S-covered Cu(100) at a coverage of 7.9 S atoms/nm², starting from the clean surface (1.01 nm² cell) was studied in RPBE//r²SCAN+rVV10 (remark: r2SCAN+rVV10 missed its lab check on level shifts), where its work function equals 5.52 eV and its change in surface work function compared with the surface before modification equals 1.18 eV. Within RPBE on rescaled r²SCAN geometries, a freestanding [10-10]-oriented nanowire, 0.44 nm in diameter, of Ta₂N in P-3m1, trigonal (6 atoms per repeat, as Ta4N2) (remark: this method missed its lab check on elements' work functions) is found to have a work function of 3.37 eV. A freestanding 0.42 nm thick membrane with (11-20) surface orientation, made of Pd₂Al₃ in P-3m1, trigonal (2 atomic layers) was studied in DFT (r2SCAN) (remark: this method missed its lab check on elements' work functions), where its work function equals 4.71 eV. Within DFT (r2SCAN), a freestanding 1.3 nm thick membrane with (110) surface orientation, made of Al₃Sc in Pm-3m, cubic (9 atomic layers, both faces Al-terminated, with 4.2 Cl atoms/nm² adsorbed in an ordered layer on the top face) (remark: this method missed its lab check on elements' work functions) is found to have a mean work function φ (upper and lower surfaces) of 4.24 eV. an adlayer of Cp on Al/Cu-terminated θ-CuAl2(101) (1.88 nm² cell) was studied in rev-vdW-DF2, where its work function at a coverage of 4.8 per nm² equals 4.34 eV, its average Bader charge per adsorbate at a coverage of 4.8 nm⁻² equals -0.66 e, its work function at a coverage of 5.3 per nm² equals 4.46 eV and its average Bader charge per adsorbate at a coverage of 5.3 nm⁻² equals -0.67 e.